Calculated properties

| crystal | case | theory | remark | result |
|---|---|---|---|---|
| the aqueous cleavage of the Zn-O bond of Zn(OH)(H2O)2-OGa(OH)2(H2O) (a cluster model of an oxide of In, Ga, Zn or Sn, such as IGZO or ITO) by H3PO4 | 3 further explicit waters, etchant at 1 mol/L, a path on which the metal first binds the new group | r2SCAN-D4/SMD//B3LYP-D4 | this method missed its lab check; the metal has fewer neighbors than in many solids, so may react far more easily than its film; the metal may hold too few waters; ωB97M-V's barriers on metals are below measured ones; forms with a further bridge, which can be much lower, were left out | overall free-energy barrier ΔG‡ (25 °C, largest climb from the reactants or any earlier minimum) 17.8 kJ mol⁻¹; base-10 logarithm of the per-bond Eyring rate in s⁻¹ at 25 °C and an etchant concentration of 1 mol L⁻¹ 9.7 |
| Si-N hydrolysis step in acidic wet etching of SiCN (modeled by the Si(OH)3-NHCH3 cluster) with aqueous H3O⁺ | associative alternative to the lowest reaction path identified, at 1 M etchant with 3 more explicit waters | ωB97M-V/SMD//B3LYP-D4 | this method missed its lab check; ωB97M-V's Si-N barriers are far below those from measured etch rates | overall free-energy barrier ΔG‡ (25 °C, largest climb from the reactants or any earlier minimum) 38.7 kJ mol⁻¹ |
| aqueous cleavage of the Si-H bond of SiH(SiH3)2-H (a cluster model of silicon) by two HF | with 3 extra water molecules treated explicitly, 1 mol L⁻¹ preassembled etchant, via an associative pathway | ωB97M-V/SMD//B3LYP-D4 | this method missed its lab check | overall free-energy barrier ΔG‡ (25 °C, largest climb from the reactants or any earlier minimum) 92.5 kJ mol⁻¹; log10 of the Eyring rate constant per bond (s⁻¹) at 25 °C and 1 M preassociated etchant -3.4 |
| the aqueous cleavage of the Si-N bond of Si(OSi(OH)3)(OH)2-NHSiH3 (a cluster model of nitride with silica on it) by water | 3 further explicit waters, in pure water, associative path | PBE0-D3(BJ)/SMD//B3LYP-D4 | this method missed its lab check; ωB97M-V's Si-N barriers are far below those from measured etch rates | overall free-energy barrier ΔG‡ (25 °C, largest climb from the reactants or any earlier minimum) 75.5 kJ mol⁻¹; log10 of the pseudo-first-order Eyring rate constant per bond in s⁻¹ at 25 °C in pure water -0.4 |
| the aqueous cleavage of the Si-Cl bond of Si(OH)3-Cl by OH⁻ | 3 further explicit waters, etchant at 1 mol/L, direct path with no adduct | PBE0-D3(BJ)/SMD//B3LYP-D4 | this method missed its lab check | overall free-energy barrier ΔG‡ (25 °C, largest climb from the reactants or any earlier minimum) 45.8 kJ mol⁻¹; base-10 logarithm of the per-bond Eyring rate in s⁻¹ at 25 °C and an etchant concentration of 1 mol L⁻¹ 4.8 |
| the aqueous cleavage of the Si-H bond of Si(GeH3)F2-H (a cluster model of SiGe) by HF2⁻ | 3 further explicit waters, etchant at 1 mol/L, associative path | LC-ωPBE-D3(BJ)/SMD//B3LYP-D4 | this method missed its lab check | overall free-energy barrier ΔG‡ (25 °C, largest climb from the reactants or any earlier minimum) 37.3 kJ mol⁻¹; base-10 logarithm of the per-bond Eyring rate in s⁻¹ at 25 °C and an etchant concentration of 1 mol L⁻¹ 6.3 |
| HF-mediated Si–O bond hydrolysis in Si(OSiH3)2(OH)–OSiH3 (SiO2 cluster model) in water | associative pathway, 3 additional explicit waters, etchant concentration 1 mol/L | r2SCAN-D4/SMD//B3LYP-D4 | this method missed its lab check | overall free-energy barrier ΔG‡ (25 °C, largest climb from the reactants or any earlier minimum) 75.7 kJ mol⁻¹; base-10 logarithm of the per-bond Eyring rate in s⁻¹ at 25 °C and an etchant concentration of 1 mol L⁻¹ -0.5 |
| the aqueous cleavage of the As-O bond of As(OH)2-OAs(OH)2 (a cluster model of the native oxide of a III-V compound of As) by OH⁻ | 3 further explicit waters, etchant at 1 mol/L, a second alternative to the lowest path found, dissociative path | PBE0-D3(BJ)/SMD//B3LYP-D4 | this method missed its lab check; rough, as a constrained structure stands in for a saddle | overall free-energy barrier ΔG‡ (25 °C, largest climb from the reactants or any earlier minimum) 61.4 kJ mol⁻¹ |
| H3O⁺-promoted hydrolysis of the Si–N bond of the Si3N4 model cluster Si(NH2)2F-NHSiH3 in water | associative pathway, 4 additional explicit waters, etchant concentration 1 mol/L | LC-ωPBE-D3(BJ)/SMD//B3LYP-D4 | this method missed its lab check; probably overstates the barrier, as another protonated group would leave first; ωB97M-V's Si-N barriers are far below those from measured etch rates | overall free-energy barrier ΔG‡ (25 °C, largest climb from the reactants or any earlier minimum) 37.6 kJ mol⁻¹; base-10 logarithm of the per-bond Eyring rate in s⁻¹ at 25 °C and an etchant concentration of 1 mol L⁻¹ 6.2 |
| aqueous-phase reaction of OH⁻ with Si(SiH3)3-SiH3 (Si cluster model) that breaks the Si-Si bond | associative alternative to the lowest reaction path identified, at 1 M etchant with 3 more explicit waters | PBE0-D3(BJ)/SMD//B3LYP-D4 | this method missed its lab check | overall free-energy barrier ΔG‡ (25 °C, largest climb from the reactants or any earlier minimum) 80.6 kJ mol⁻¹ |
| Ga–O bond cleavage in Ga(OH)F(H2O)-OGa(OH)2(H2O) (a cluster model of Ga2O3) by HF together with H3O⁺ in aqueous solution | 1 M pre-complexed etchant, +3 explicit H2O, new metal-ligand bond forms first | PBE0-D3(BJ)/SMD//B3LYP-D4 | this method missed its lab check; the metal has fewer neighbors than in many solids, so may react far more easily than its film; the metal may hold too few waters; ωB97M-V's barriers on metals are below measured ones; forms with a further bridge, which can be much lower, were left out | overall free-energy barrier ΔG‡ (25 °C, largest climb from the reactants or any earlier minimum) 38.9 kJ mol⁻¹; log10 of the Eyring rate constant per bond (s⁻¹) at 25 °C and 1 M preassociated etchant 6.0 |
| Nb–N bond cleavage in NbO(OH)2-NHNbO(OH)2 (a cluster model of an oxidized niobium nitride surface) by H3PO4 in aqueous solution | 3 additional explicit waters, etchant concentration 1 mol L⁻¹, via initial coordination of the entering ligand to the metal, not the lowest route located | ωB97M-V/SMD//B3LYP-D4 | this method missed its lab check; the metal has fewer neighbors than in many solids, so may react far more easily than its film; the metal may hold too few waters; ωB97M-V's barriers on metals are below measured ones; forms with a further bridge, which can be much lower, were left out | overall free-energy barrier ΔG‡ (25 °C, largest climb from the reactants or any earlier minimum) 37.2 kJ mol⁻¹ |
| the aqueous cleavage of the Ge-H bond of GeH(GeH3)2-H (a cluster model of germanium) by water (helped by H3PO4) | 3 further explicit waters, etchant at 1 mol/L, direct path with no adduct | PBE0-D3(BJ)/SMD//B3LYP-D4 | this method missed its lab check; ωB97M-V's barriers for Ge and SiGe are far above those from measured etch rates | overall free-energy barrier ΔG‡ (25 °C, largest climb from the reactants or any earlier minimum) 151.3 kJ mol⁻¹; base-10 logarithm of the per-bond Eyring rate in s⁻¹ at 25 °C and an etchant concentration of 1 mol L⁻¹ -13.7 |
| the aqueous cleavage of the Si-N bond of Si(NH2)F2-NH2 (a cluster model of silicon nitride) by HF | 3 further explicit waters, etchant at 1 mol/L, associative path | PBE0-D3(BJ)/SMD//B3LYP-D4 | this method missed its lab check; ωB97M-V's Si-N barriers are far below those from measured etch rates | overall free-energy barrier ΔG‡ (25 °C, largest climb from the reactants or any earlier minimum) 53.3 kJ mol⁻¹; base-10 logarithm of the per-bond Eyring rate in s⁻¹ at 25 °C and an etchant concentration of 1 mol L⁻¹ 3.5 |
| Ge-Si bond oxidation in an aqueous medium with H2O2 as the oxidizing agent (SiGe represented by a GeH(GeH3)(SiH3)-SiH3 cluster) | microsolvated by 3 additional waters, etchant at 1 mol L⁻¹, alternative to the lowest-energy path found, oxidation in a single step | ωB97M-V/SMD//B3LYP-D4 | this method missed its lab check; ωB97M-V's barriers for Ge and SiGe are far above those from measured etch rates | overall free-energy barrier ΔG‡ (25 °C, largest climb from the reactants or any earlier minimum) 138.7 kJ mol⁻¹ |
| H3PO4-assisted hydrolysis of the Si–N bond in the silicon nitride cluster model Si(OH)2F-NHSiH3 in aqueous solution | associative alternative to the lowest reaction path identified, at 1 M etchant with 3 more explicit waters | ωB97M-V/C-PCM//B3LYP-D4 | this method missed its lab check; ωB97M-V's Si-N barriers are far below those from measured etch rates | overall free-energy barrier ΔG‡ (25 °C, largest climb from the reactants or any earlier minimum) 57.6 kJ mol⁻¹ |
| acid hydrolysis of the Si–F bond in Si(OH)3-F by aqueous H3O⁺ | associative pathway, 3 additional explicit waters, etchant concentration 1 mol/L | ωB97M-V/SMD//B3LYP-D4 | this method missed its lab check; probably too high, as the hydronium must stay beside the bond | overall free-energy barrier ΔG‡ (25 °C, largest climb from the reactants or any earlier minimum) 97.9 kJ mol⁻¹; base-10 logarithm of the per-bond Eyring rate in s⁻¹ at 25 °C and an etchant concentration of 1 mol L⁻¹ -4.4; common logarithm of the per-bond second-order rate constant k_2 in L mol⁻¹ s⁻¹ (Eyring theory, 25 °C, infinite dilution) -4.4 |
| Si-N bond scission by aqueous HCl in Si(OH)3-N(SiH3)2 (a model cluster for Si3N4) | associative mechanism, not the lowest pathway located, 3 additional explicit waters, preformed etchant complex at 1 mol/L | ωB97M-V/SMD//B3LYP-D4 | this method missed its lab check; ωB97M-V's Si-N barriers are far below those from measured etch rates | overall free-energy barrier ΔG‡ (25 °C, largest climb from the reactants or any earlier minimum) 57.2 kJ mol⁻¹ |
| the aqueous cleavage of the Si-O bond of Si(OSiH3)2(OCH3)-OSiH3 (a cluster model of SiO2) by HF with H3O⁺ | 3 further explicit waters, etchant at 1 mol/L, its parts already together, an alternative to the lowest path found, associative path | LC-ωPBE-D3(BJ)/SMD//B3LYP-D4 | this method missed its lab check | overall free-energy barrier ΔG‡ (25 °C, largest climb from the reactants or any earlier minimum) 67.0 kJ mol⁻¹ |
| Si–N bond cleavage in Si(NH2)3-NHBH2 (a cluster model of SiBN) by HF together with H3O⁺ in aqueous solution | with 3 extra water molecules treated explicitly, 1 mol L⁻¹ preassembled etchant, via an associative pathway | r2SCAN-D4/SMD//B3LYP-D4 | this method missed its lab check; probably overstates the barrier, as another protonated group would leave first; ωB97M-V's Si-N barriers are far below those from measured etch rates | overall free-energy barrier ΔG‡ (25 °C, largest climb from the reactants or any earlier minimum) 110.5 kJ mol⁻¹; log10 of the Eyring rate constant per bond (s⁻¹) at 25 °C and 1 M preassociated etchant -6.6 |
| the aqueous cleavage of the Si-N bond of Si(NH2)3-NH2 (a cluster model of silicon nitride) by H2PO4⁻ | 3 further explicit waters, etchant at 1 mol/L, a second alternative to the lowest path found, associative path | ωB97M-V/C-PCM//B3LYP-D4 | this method missed its lab check; ωB97M-V's Si-N barriers are far below those from measured etch rates | overall free-energy barrier ΔG‡ (25 °C, largest climb from the reactants or any earlier minimum) 48.0 kJ mol⁻¹ |
| NH4⁺-assisted In–O cleavage by aqueous HF2⁻ in the In(OH)2(H2O)-OIn(OH)2(H2O) model of In2O3 | 1 M pre-complexed etchant, +3 explicit H2O, new metal-ligand bond forms first | LC-ωPBE-D3(BJ)/SMD//B3LYP-D4 | this method missed its lab check; rough, as its top isn't a saddle; the metal has fewer neighbors than in many solids, so may react far more easily than its film; the metal may hold too few waters; ωB97M-V's barriers on metals are below measured ones; forms with a further bridge, which can be much lower, were left out | overall free-energy barrier ΔG‡ (25 °C, largest climb from the reactants or any earlier minimum) 39.8 kJ mol⁻¹; log10 of the Eyring rate constant per bond (s⁻¹) at 25 °C and 1 M preassociated etchant 5.8 |
| aqueous cleavage of the Si-O bond of Si(SiH3)3-OH (a cluster model of silicon) by HF with H3O⁺ | 1 M pre-complexed etchant, +3 explicit H2O, direct reaction, no adduct formed | ωB97M-V/C-PCM//B3LYP-D4 | this method missed its lab check | overall free-energy barrier ΔG‡ (25 °C, largest climb from the reactants or any earlier minimum) 48.6 kJ mol⁻¹; log10 of the Eyring rate constant per bond (s⁻¹) at 25 °C and 1 M preassociated etchant 4.3 |
| Si-N bond scission by aqueous NH3 in Si(NHSiH3)2F-NHSiH3 (a model cluster for Si3N4) | associative alternative to the lowest reaction path identified, at 1 M etchant with 3 more explicit waters | PBE0-D3(BJ)/SMD//B3LYP-D4 | this method missed its lab check; ωB97M-V's Si-N barriers are far below those from measured etch rates | overall free-energy barrier ΔG‡ (25 °C, largest climb from the reactants or any earlier minimum) 87.3 kJ mol⁻¹ |
| aqueous reaction In(OH)2(H2O)-OSi(OH)3 + F⁻ (In–O cleavage, In silicate cluster model) | 3 additional explicit waters, etchant concentration 1 mol L⁻¹, via initial coordination of the entering ligand to the metal, not the lowest route located | ωB97M-V/SMD//B3LYP-D4 | this method missed its lab check; the metal has fewer neighbors than in many solids, so may react far more easily than its film; the metal may hold too few waters; ωB97M-V's barriers on metals are below measured ones; forms with a further bridge, which can be much lower, were left out | overall free-energy barrier ΔG‡ (25 °C, largest climb from the reactants or any earlier minimum) 39.4 kJ mol⁻¹ |
| oxidation of the Si-Si bond in the silicon cluster model SiH2(OH)-SiH2OH by H2O2 in aqueous solution | 3 additional explicit water molecules, 1 M etchant, stepwise oxidation, alternative to the lowest pathway found | ωB97M-V/SMD//B3LYP-D4 | this method missed its lab check | overall free-energy barrier ΔG‡ (25 °C, largest climb from the reactants or any earlier minimum) 92.2 kJ mol⁻¹ |
| the aqueous cleavage of the Si-Cl bond of Si(SiH3)3-Cl (a cluster model of silicon after a halogen's etch) by F⁻ | 2 further explicit waters, etchant at 1 mol/L, associative path | PBE0-D3(BJ)/SMD//B3LYP-D4 | this method missed its lab check; rough, as its top isn't a saddle | overall free-energy barrier ΔG‡ (25 °C, largest climb from the reactants or any earlier minimum) 41.0 kJ mol⁻¹; base-10 logarithm of the per-bond Eyring rate in s⁻¹ at 25 °C and an etchant concentration of 1 mol L⁻¹ 5.6 |
| aqueous cleavage of the Si-O bond of Si(OH)2(O⁻)-OSiH3 (a cluster model of SiO2 in an alkali) by OH⁻ | associative pathway, 3 additional explicit waters, etchant concentration 1 mol/L | PBE0-D3(BJ)/SMD//B3LYP-D4 | this method missed its lab check; continuum solvation is poor at so high a charge | overall free-energy barrier ΔG‡ (25 °C, largest climb from the reactants or any earlier minimum) 61.1 kJ mol⁻¹; base-10 logarithm of the per-bond Eyring rate in s⁻¹ at 25 °C and an etchant concentration of 1 mol L⁻¹ 2.1 |
| rupture of the Si–N linkage of Si(OH)3–NH2 (a molecular model of silicon nitride) by HF and H3O⁺ acting together in water | with 3 extra water molecules treated explicitly, 1 mol L⁻¹ preassembled etchant, via an associative pathway | r2SCAN-D4/SMD//B3LYP-D4 | this method missed its lab check; ωB97M-V's Si-N barriers are far below those from measured etch rates | overall free-energy barrier ΔG‡ (25 °C, largest climb from the reactants or any earlier minimum) 26.9 kJ mol⁻¹; log10 of the Eyring rate constant per bond (s⁻¹) at 25 °C and 1 M preassociated etchant 8.1 |
| aqueous reaction of water with the GaN model cluster GaCl2(H2O)-NH2 that breaks the Ga–N bond | hydrolyzed in pure water, 3 more waters included explicitly | ωB97M-V/C-PCM//B3LYP-D4 | this method missed its lab check; the metal has fewer neighbors than in many solids, so may react far more easily than its film; the metal may hold too few waters; ωB97M-V's barriers on metals are below measured ones | overall free-energy barrier ΔG‡ (25 °C, largest climb from the reactants or any earlier minimum) 44.1 kJ mol⁻¹; log10 of the pseudo-first-order Eyring rate constant per bond in s⁻¹ at 25 °C in pure water 5.1 |
| the aqueous cleavage of the Ga-O bond of Ga(OH)2(H2O)-OSi(OH)3 (a cluster model of a silicate of Ga) by HF with H3O⁺ | 3 further explicit waters, etchant at 1 mol/L, its parts already together, a path on which the metal first binds the new group | ωB97M-V/SMD//B3LYP-D4 | this method missed its lab check; the metal has fewer neighbors than in many solids, so may react far more easily than its film; the metal may hold too few waters; ωB97M-V's barriers on metals are below measured ones; forms with a further bridge, which can be much lower, were left out | overall free-energy barrier ΔG‡ (25 °C, largest climb from the reactants or any earlier minimum) 39.8 kJ mol⁻¹; log10 of the Eyring rate constant per bond (s⁻¹) at 25 °C and 1 M preassociated etchant 5.8 |
| aqueous cleavage of the Si-N bond of Si(NH2)3-NH2 (a cluster model of silicon nitride) by H2O2 (keeping its O-O bond) | associative pathway, 3 additional explicit waters, etchant concentration 1 mol/L | DLPNO-CCSD(T)/CBS//B3LYP-D4 plus ωB97M-V/SMD solvation | this method missed its lab check; ωB97M-V's Si-N barriers are far below those from measured etch rates | overall free-energy barrier ΔG‡ (25 °C, largest climb from the reactants or any earlier minimum) 58.9 kJ mol⁻¹; base-10 logarithm of the per-bond Eyring rate in s⁻¹ at 25 °C and an etchant concentration of 1 mol L⁻¹ 2.5 |